DFT results

monoclinic Ba3BiAs in P2_1/c was studied in hybrid DFT (HSE06), where its calculated band gap E_g equals 1.0 eV. tetragonal Rb5Br4F in I4 was studied in r2SCAN+rVV10, where its calculated band gap E_g equals 4.8 eV. Within hybrid DFT (HSE06), monoclinic CaGe3Se4 in Pm is found to have a calculated band gap E_g of 0.9 eV. Within hybrid DFT (HSE06), trigonal RbNaOsF6 in P312 is found to have a calculated band gap E_g of 2.3 eV. monoclinic C6H10CoO6 in C2/c was studied in hybrid DFT (HSE06), where its calculated band gap E_g equals 3.6 eV. trigonal Rb4Hf5O12 in P-3m1 was studied in hybrid DFT (HSE06), where its calculated band gap E_g equals 5.2 eV. Within hybrid DFT (HSE06), C6H2Cl4InN2S4 in Cmcm is found to have a calculated band gap E_g of 0.9 eV. orthorhombic BaCu2S3 in Immm was studied in hybrid DFT (HSE06), where its calculated band gap E_g equals 0.0 eV. triclinic BaBi15Ti12O48 in P1 was studied in hybrid DFT (HSE06), where its calculated band gap E_g equals 0.8 eV. KAgHfSeS2 in P21/m was studied in hybrid DFT (HSE06), where its calculated band gap E_g equals 1.2 eV. Within hybrid DFT (HSE06), cubic Ac4Cu3GaO12 in Im-3m is found to have a calculated band gap E_g of 1.0 eV. orthorhombic palladium metaarsenate (PdAs2O6) in Pmna was studied in hybrid DFT (HSE06), where its calculated band gap E_g equals 3.7 eV. Within hybrid DFT (HSE06), tetragonal Ba4Sn3O10 in I4/mmm is found to have a calculated band gap E_g of 3.1 eV. Within r2SCAN+rVV10, C10H11AuIN3 in P-1 is found to have a calculated band gap E_g of 2.6 eV. Within DFT (r2SCAN), monoclinic La3FeAu in C2/m is found to have a calculated band gap E_g of 0.0 eV. Within hybrid DFT (HSE06), AgV2Br6 in P-31m is found to have a calculated band gap E_g of 1.1 eV.